DFT results

| Formula | Space group | Case | Theory | Remark | Result |
|---|---|---|---|---|---|
| molybdenum | Im-3m | free-standing wire, 1.01 nm across and running along [100],, 16 atoms/cell, 300 K, I ∥ wire axis, site-projected within atomic spheres | r2SCAN | - | relative contribution of under-coordinated atoms to the ballistic conductance 85.0 % |
| nickel monosilicide | Pnma | freestanding 0.84 nm (001) film, 12 atomic layers, Si termination top and bottom, bulk-truncated d_12(Si–Ni) = 0.59 Å, ordered H adatoms (5.9 nm⁻²) on the top face only, 300 K, I ∥ [010], site-projected within atomic spheres | r2SCAN | - | fraction of the ballistic conductance carried by layer 12 from the top (Si) 5.3 % |
| copper dialuminide | I4/mcm | freestanding 1.84 nm (110) film, 17-layer slab, Al-terminated on both sides, outermost Al–Al interlayer spacing 1.35 Å before relaxation, ordered N adlayer on the top surface at 4.9 atoms/nm², transport along [001] at 300 K, projected onto atomic spheres | r2SCAN | - | fraction of the ballistic conductance carried by layer 6 from the top (Al) 2.7 %; fraction of the ballistic conductance carried by layer 7 from the top (Cu) 13.0 %; fraction of the ballistic conductance carried by layer 8 from the top (Al) 2.5 %; fraction of the ballistic conductance carried by layer 9 from the top (Al) 5.0 %; fraction of the ballistic conductance carried by layer 10 from the top (Al) 2.6 %; fraction of the ballistic conductance carried by layer 11 from the top (Cu) 13.7 % |
| rhodium aluminide | Pm-3m | freestanding 1.94 nm (100) film, 13-atomic-layer slab, Al termination on both surfaces, 300 K, current ∥ [010], atomic-sphere projection | r2SCAN | magnetic here, unlike the bulk, perhaps spuriously | fraction of the ballistic conductance carried by layer 1 from the top (Al) 4.4 %; fraction of the ballistic conductance carried by layer 2 from the top (Rh) 20.1 %; fraction of the ballistic conductance carried by layer 3 from the top (Al) 1.1 %; fraction of the ballistic conductance carried by layer 4 from the top (Rh) 11.6 %; fraction of the ballistic conductance carried by layer 5 from the top (Al) 1.0 %; fraction of the ballistic conductance carried by layer 6 from the top (Rh) 11.3 % |
| nickel disilicide | Fm-3m | freestanding 0.62 nm (111) film, 6 atomic layers, Si termination top and bottom, bulk-truncated d_12(Si–Ni) = 0.78 Å, ordered N adatoms (8 nm⁻²) on the top face only, 300 K, I ∥ [10-1], site-projected within atomic spheres | r2SCAN | the adsorbed layer is unstable against desorbing as molecules | relative contribution of adsorbed nitrogen to the ballistic conductance 23.7 %; fraction of the ballistic conductance carried by layer 1 from the top (Si) 7.9 %; fraction of the ballistic conductance carried by layer 2 from the top (Ni) 30.7 %; fraction of the ballistic conductance carried by layer 3 from the top (Si) 6.6 %; fraction of the ballistic conductance carried by layer 4 from the top (Si) 4.7 %; fraction of the ballistic conductance carried by layer 5 from the top (Ni) 20.5 % |
| aluminum | Fm-3m | freestanding 5.07 nm (111) film, 22 atomic layers thick, [10-1] transport at 300 K, states projected onto atom-centered spheres | r2SCAN | - | layer-resolved ballistic conductance fraction (layer 7 from the top) 4.3 %; layer-resolved ballistic conductance fraction (layer 8 from the top) 4.4 %; layer-resolved ballistic conductance fraction (layer 9 from the top) 4.4 %; layer-resolved ballistic conductance fraction (layer 10 from the top) 4.4 %; layer-resolved ballistic conductance fraction (layer 11 from the top) 4.5 % |
| TaAs | I41md | free-standing 1.17 nm thick (001) film, 8 atomic layers, unlike faces with the top one Ta-terminated, 300 K, current along the less conductive in-plane <100> axis, by projection on atomic spheres | r2SCAN | a lower magnetic state may have been missed; magnetic here, unlike the bulk, perhaps spuriously | fraction of the ballistic conductance carried by layer 1 from the top (Ta) 31.7 %; fraction of the ballistic conductance carried by layer 2 from the top (As) 3.5 %; fraction of the ballistic conductance carried by layer 3 from the top (Ta) 20.2 %; fraction of the ballistic conductance carried by layer 4 from the top (As) 2.7 %; fraction of the ballistic conductance carried by layer 5 from the top (Ta) 15.2 %; fraction of the ballistic conductance carried by layer 6 from the top (As) 2.7 % |
| ruthenium metal | P6_3/mmc | freestanding 1.49 nm (0001) film, 7 atomic layers thick, [11-20] transport at 300 K, states projected onto atom-centered spheres | r2SCAN | - | layer-resolved ballistic conductance fraction (layer 1 from the top) 18.6 %; layer-resolved ballistic conductance fraction (layer 2 from the top) 11.6 %; layer-resolved ballistic conductance fraction (layer 3 from the top) 13.1 %; layer-resolved ballistic conductance fraction (layer 4 from the top) 13.6 % |
| niobium metal | Im-3m | freestanding 1.16 nm (100) film, 7 atomic layers thick, [001] transport at 300 K, states projected onto atom-centered spheres | r2SCAN | - | layer-resolved ballistic conductance fraction (layer 1 from the top) 15.6 %; layer-resolved ballistic conductance fraction (layer 2 from the top) 11.2 %; layer-resolved ballistic conductance fraction (layer 3 from the top) 13.5 %; layer-resolved ballistic conductance fraction (layer 4 from the top) 19.6 % |
| gold | Fm-3m | freestanding 1.19 nm (111) film, 5 atomic layers thick, [10-1] transport at 300 K, states projected onto atom-centered spheres | r2SCAN | - | layer-resolved ballistic conductance fraction (layer 1 from the top) 21.1 %; layer-resolved ballistic conductance fraction (layer 2 from the top) 19.1 %; layer-resolved ballistic conductance fraction (layer 3 from the top) 19.6 % |
| IrAl | Pm-3m | freestanding 1.05 nm (100) film, 7-atomic-layer slab, Al termination on both surfaces, 300 K, current ∥ [010], atomic-sphere projection | r2SCAN | magnetic here, unlike the bulk, perhaps spuriously | fraction of the ballistic conductance carried by layer 1 from the top (Al) 9.8 %; fraction of the ballistic conductance carried by layer 2 from the top (Ir) 28.5 %; fraction of the ballistic conductance carried by layer 3 from the top (Al) 1.5 %; fraction of the ballistic conductance carried by layer 4 from the top (Ir) 20.4 % |
| cobalt monosilicide | P2_13 | freestanding 1.75 nm (100) film, N = 32 atomic layers, both surfaces ending in Co/Si, truncated 1.32 Å above the next Co/Si layer, T = 300 K, J ∥ lower-conductance in-plane <100> axis, atomic-sphere-projected weights | r2SCAN | magnetic here, unlike the bulk, perhaps spuriously; functionals differ widely on its moments | fraction of the ballistic conductance carried by layer 1 from the top (Si) 0.6 %; fraction of the ballistic conductance carried by layer 2 from the top (Co) 4.1 %; fraction of the ballistic conductance carried by layer 3 from the top (Co) 4.5 %; fraction of the ballistic conductance carried by layer 4 from the top (Si) 0.2 %; fraction of the ballistic conductance carried by layer 5 from the top (Si) 0.2 %; fraction of the ballistic conductance carried by layer 6 from the top (Co) 3.3 % |
| molybdenum phosphide | P-6m2 | freestanding 1.11 nm (0001) film, 7-atomic-layer slab, Mo termination on both surfaces, 300 K, current ∥ [11-20], atomic-sphere projection | r2SCAN | - | fraction of the ballistic conductance carried by layer 1 from the top (Mo) 23.7 %; fraction of the ballistic conductance carried by layer 2 from the top (P) 1.0 %; fraction of the ballistic conductance carried by layer 3 from the top (Mo) 24.6 %; fraction of the ballistic conductance carried by layer 4 from the top (P) 1.3 % |
| tungsten disilicide | I4/mmm | free-standing wire, 1.03 nm across and running along [001],, wire stoichiometry W16Si32, 48-atom 1D unit cell, axial current, 300 K, resolved by projection on spheres around the atoms | r2SCAN | - | relative contribution of under-coordinated atoms to the ballistic conductance 84.0 % |
| nickel monoaluminide | Pm-3m | freestanding 1.07 nm (111) film, 13 atomic layers, Al-terminated on both sides, ordered F adlayer of 7.1 atoms/nm² on the top surface, T = 300 K, transport along [10-1], projected onto atomic spheres | r2SCAN | - | relative contribution of adsorbed fluorine to the ballistic conductance 1.0 %; fraction of the ballistic conductance carried by layer 1 from the top (Al) 1.4 %; fraction of the ballistic conductance carried by layer 2 from the top (Ni) 14.2 %; fraction of the ballistic conductance carried by layer 3 from the top (Al) 1.7 %; fraction of the ballistic conductance carried by layer 4 from the top (Ni) 16.0 %; fraction of the ballistic conductance carried by layer 5 from the top (Al) 1.4 % |
| rhodium metal | Fm-3m | freestanding 0.76 nm (100) film, 4 atomic planes, ordered array of 6.9 N adatoms per nm² on the upper surface, at 300 K, current flow in the [011] direction, resolved by projecting onto atom-centered spheres | r2SCAN | - | relative contribution of adsorbed nitrogen to the ballistic conductance 1.8 %; layer-resolved ballistic conductance fraction (layer 1 from the top) 20.3 %; layer-resolved ballistic conductance fraction (layer 2 from the top) 24.3 %; layer-resolved ballistic conductance fraction (layer 3 from the top) 26.0 %; layer-resolved ballistic conductance fraction (layer 4 from the top) 27.5 % |